Calculated properties

Zn4SSePo2 (I-42m) (+3% uniaxial strain along [110], other dimensions held) was studied in GGA-PBEsol, where its computed band gap equals 0.0 eV.
CaPt2Al (P4/mmm) was studied in HSE, where its density of states within about 0.2 eV of the Fermi level equals 0.304 states/eV per atom.